First-principles data

When interfacial diffusion of Mn at the Cu(111)/Mo(110) coincidence interface (10:8 surface cells in registry, relative rotation 5.3°, molybdenum strained by 0.3% and -1.7%) is calculated with r²SCAN (remark: this method missed its lab check; an idealized interface), the E(substitutional Mn) − E(most stable Mn state there) is 0.00 eV and the energy difference between the substitutional Mn–vacancy pair on Cu sites and the most stable state of Mn there is 0.87 eV.